TiW2Mo2C5 (space group P3m1) was studied in PBEsol, where its elastic constant C13 equals 165.9 GPa, its elastic constant C33 equals 841.2 GPa, its elastic constant C44 equals 164.9 GPa, its largest spin moment on one atom equals 0.329 μB, its Poisson's ratio (Hill average) equals 0.256 and its longitudinal speed of sound in a polycrystal equals 7.581 km/s.
Within PBEsol, HfZrCu₂ (space group P4mm) is found to have an elastic constant C13 of 113.1 GPa, an elastic constant C33 of 190.2 GPa, an elastic constant C44 of 72.45 GPa, a Poisson's ratio (Hill average) of 0.313, a longitudinal speed of sound in a polycrystal of 4.591 km/s and a transverse speed of sound in a polycrystal of 2.396 km/s.
CdZn₅S₄Se₂ (space group P3m1) was studied in PBEsol, where its elastic constant C13 equals 43.25 GPa, its elastic constant C33 equals 133.6 GPa, its elastic constant C44 equals 23.30 GPa, its Poisson's ratio (Hill average) equals 0.321, its longitudinal speed of sound in a polycrystal equals 4.740 km/s and its transverse speed of sound in a polycrystal equals 2.435 km/s.
Within HSE12s, Li₄HfS₄ (space group I-42m) is found to have an elastic constant C13 of 16.27 GPa, an elastic constant C33 of 32.67 GPa, an elastic constant C44 of 13.08 GPa, a Poisson's ratio (Hill average) of 0.257, a longitudinal speed of sound in a polycrystal of 4.054 km/s and a transverse speed of sound in a polycrystal of 2.319 km/s.
Fe₆BGe₂ (space group P-62m) was studied in PBEsol, where its elastic constant C13 equals 148.4 GPa, its elastic constant C33 equals 246.6 GPa, its elastic constant C44 equals 124.8 GPa, its largest spin moment on one atom equals 2.272 μB, its Poisson's ratio (Hill average) equals 0.306 and its longitudinal speed of sound in a polycrystal equals 6.204 km/s.
YZrO2 (space group P4/mmm) was studied in PBEsol, where its elastic constant C13 equals 71.39 GPa, its elastic constant C33 equals 418.0 GPa, its elastic constant C44 equals 29.87 GPa, its Drude plasma energy (mean over directions) equals 7.375 eV, its Drude plasma energy (in the basal plane) equals 7.708 eV and its Drude plasma energy (along c) equals 6.659 eV.
Within BEEF-vdW, SnSi₅ (space group I-4m2) is found to have an elastic constant C13 of 49.14 GPa, an elastic constant C33 of 131.9 GPa, an elastic constant C44 of 62.69 GPa, a Poisson's ratio (Hill average) of 0.218, a Vickers hardness (empirical estimate) of 8.010 GPa and a longitudinal speed of sound in a polycrystal of 6.822 km/s.
Within PBEsol, BaVAsO₆ (space group P312) is found to have an elastic constant C13 of 56.33 GPa, an elastic constant C33 of 128.5 GPa, an elastic constant C44 of 36.99 GPa, a Poisson's ratio (Hill average) of 0.330, a longitudinal speed of sound in a polycrystal of 5.769 km/s and a transverse speed of sound in a polycrystal of 2.907 km/s.
Sc₂SbSe (space group P-6m2) was studied in PBEsol, where its elastic constant C13 equals 61.40 GPa, its elastic constant C33 equals 146.9 GPa, its elastic constant C44 equals 67.61 GPa, its Drude plasma energy (mean over directions) equals 3.221 eV, its Drude plasma energy (in the basal plane) equals 3.353 eV and its Drude plasma energy (along c) equals 2.937 eV.
VPd₂Ni (space group P4/mmm) was studied in HSE06, where its elastic constant C13 equals 139.9 GPa, its elastic constant C33 equals 273.5 GPa, its elastic constant C44 equals 106.9 GPa, its Poisson's ratio (Hill average) equals 0.339, its longitudinal speed of sound in a polycrystal equals 5.362 km/s and its transverse speed of sound in a polycrystal equals 2.648 km/s.
CsSrAs (space group P4/nmm) was studied in PBEsol, where its elastic constant C13 equals 13.28 GPa, its elastic constant C33 equals 33.13 GPa, its elastic constant C44 equals 4.30 GPa, its Poisson's ratio (Hill average) equals 0.307, its longitudinal speed of sound in a polycrystal equals 2.708 km/s and its transverse speed of sound in a polycrystal equals 1.430 km/s.
CaAlBiO (space group P6₃mc) was studied in PBEsol, where its elastic constant C13 equals 25.58 GPa, its elastic constant C33 equals 80.61 GPa, its elastic constant C44 equals 27.08 GPa, its Poisson's ratio (Hill average) equals 0.257, its longitudinal speed of sound in a polycrystal equals 4.063 km/s and its transverse speed of sound in a polycrystal equals 2.324 km/s.
Sc₂InYN₄ (space group P4mm) was studied in PBEsol, where its elastic constant C13 equals 116.9 GPa, its elastic constant C33 equals 284.1 GPa, its elastic constant C44 equals 126.3 GPa, its Poisson's ratio (Hill average) equals 0.230, its longitudinal speed of sound in a polycrystal equals 7.649 km/s and its transverse speed of sound in a polycrystal equals 4.529 km/s.
Within PBEsol, Hf2MoNi (space group P4/mmm) is found to have an elastic constant C13 of 109.7 GPa, an elastic constant C33 of 257.5 GPa, an elastic constant C44 of 56.87 GPa, a Poisson's ratio (Hill average) of 0.334, a longitudinal speed of sound in a polycrystal of 4.399 km/s and a transverse speed of sound in a polycrystal of 2.196 km/s.
TaAgAl₂ (space group P4/mmm) was studied in PBEsol, where its elastic constant C13 equals 101.7 GPa, its elastic constant C33 equals 165.3 GPa, its elastic constant C44 equals 58.79 GPa, its Drude plasma energy (mean over directions) equals 4.333 eV, its Drude plasma energy (in the basal plane) equals 4.425 eV and its resistivity times mean free path, ρλ (mean over directions) equals 17.07 10⁻¹⁶ Ω m².
Ru₃Zn (space group P4/mmm) was studied in PBEsol, where its elastic constant C13 equals 213.4 GPa, its elastic constant C33 equals 290.5 GPa, its elastic constant C44 equals 164.8 GPa, its Poisson's ratio (Hill average) equals 0.296, its longitudinal speed of sound in a polycrystal equals 6.027 km/s and its transverse speed of sound in a polycrystal equals 3.242 km/s.
Ag₂WSe₄ (space group I-42m) was studied in rVV10, where its elastic constant C13 equals 15.28 GPa, its elastic constant C33 equals 26.50 GPa, its elastic constant C44 equals 12.55 GPa and its Poisson's ratio (Hill average) equals 0.272.
Within PBEsol, InAl4P3Sb2 (space group R3m) is found to have an elastic constant C13 of 36.43 GPa, an elastic constant C33 of 130.9 GPa, an elastic constant C44 of 29.24 GPa, a Poisson's ratio (Hill average) of 0.279, a Vickers hardness (empirical estimate) of 5.166 GPa and a longitudinal speed of sound in a polycrystal of 5.451 km/s.
Within PBEsol, TiPtGe (space group P-6m2) is found to have an elastic constant C13 of 104.0 GPa, an elastic constant C33 of 254.4 GPa, an elastic constant C44 of 71.63 GPa, a Drude plasma energy (mean over directions) of 2.755 eV, a Drude plasma energy (in the basal plane) of 2.465 eV and a Drude plasma energy (along c) of 3.258 eV.
SnSiO3 (space group R-3) was studied in PBEsol, where its elastic constant C13 equals 7.74 GPa, its elastic constant C33 equals 23.34 GPa, its elastic constant C44 equals 18.47 GPa, its Poisson's ratio (Hill average) equals 0.183, its longitudinal speed of sound in a polycrystal equals 4.610 km/s and its transverse speed of sound in a polycrystal equals 2.873 km/s.
Within LDA+U, SrLi₂O₂ (space group I4₁/amd) is found to have an elastic constant C13 of 57.70 GPa, an elastic constant C33 of 194.9 GPa, an elastic constant C44 of 41.24 GPa, a Poisson's ratio (Hill average) of 0.271, a longitudinal speed of sound in a polycrystal of 6.291 km/s and a transverse speed of sound in a polycrystal of 3.528 km/s.
Within GFN1-xTB (tight binding), WMo₃S₈ (space group P-6m2) (remark: doubtful: it relaxed to a cell whose proportions differ from the given one's by over 8%) is found to have an elastic constant C13 of 12.23 GPa, an elastic constant C33 of 82.44 GPa, an elastic constant C44 of 7.84 GPa and a Poisson's ratio (Hill average) of 0.291.
MgCd₂ZnTe₄ (space group R3m) was studied in GAM, where its elastic constant C13 equals 17.92 GPa, its elastic constant C33 equals 57.84 GPa, its elastic constant C44 equals 12.34 GPa, its Poisson's ratio (Hill average) equals 0.300, its longitudinal speed of sound in a polycrystal equals 3.211 km/s and its transverse speed of sound in a polycrystal equals 1.715 km/s.
Within PBEsol, Hf₂CN₄ (space group P-3m1) is found to have an elastic constant C13 of 117.2 GPa, an elastic constant C33 of 338.0 GPa, an elastic constant C44 of 15.68 GPa, a Poisson's ratio (Hill average) of 0.413, a longitudinal speed of sound in a polycrystal of 5.153 km/s and a transverse speed of sound in a polycrystal of 1.981 km/s.